Calculated properties

compound & system & functional & remark & energy of the saddle point relative to the starting site, without zero-point energy [eV] \\
\hline
inward hopping of F atoms at the CoSi(100) surface with Co/Si termination & 5.1 F/nm² adlayer (4/cell), weakest-bound atom, subsurface ≤ 2.15 Å deep → 2.15–4.3 Å deep, most stable site of each range, rest on the surface & BEEF-vdW on rescaled rev-vdW-DF2 geometries & not checked against measurements; the saddle leads to a state with a displaced host atom; not the effective barrier, as the route passes a lower minimum that would trap the atom & 1.40 \\